PET-OMAD-S (machine-learned potential) run on In3B2P2Sb3 (R3m) finished: elastic constant C44 = 22.63 GPa, νH = 0.376, Vickers hardness predicted by an empirical model = 2.230 GPa, longitudinal sound velocity vl (polycrystalline) = 3.651 km/s, transverse acoustic velocity vT in polycrystalline form = 1.628 km/s, Debye temperature (elastic) = 190.5 K
PBEsol run on ScZr3Al2 (P-4m2) finished: lowest optical-branch frequency at the BZ center (negative for an imaginary mode) = 85.31 cm⁻¹, phonon contribution to the basal-plane electrical resistivity at 300 K = 62.99 uOhm cm, phonon-limited resistivity along the c axis at 300 K = 87.51 uOhm cm, λe-ph = 0.603, mean free path of electrons at 300 K = 2.968 nm
SCAN run on AgNi2Si (I4/mcm) finished: density of electronic states g(E) within roughly 0.4 eV on either side of the Fermi level = 0.463 states/eV per atom
HISS run on GeSnS2Se2 (Cm) finished: calculated energy gap = 1.30 eV
WC run on PbNb2O6 (C2/m) (remark: doubtful: it includes the strain energy of another functional's geometry) finished: formation energy from the elements = -2.44 eV per atom
PET-MAD-S 1.6 (machine-learned potential) run on AuAgCl6 (R-3) finished: lowest optical-branch frequency at the BZ center (negative for an imaginary mode) = 72.74 cm⁻¹
PBEsol run on NbSiSb (P4/nmm) finished: bulk modulus K = 147 GPa
PBEsol run on Nb2MoRu (Fm-3m) (remark: without LO-TO splitting) finished: highest-frequency Γ mode without LO–TO splitting = 226 cm⁻¹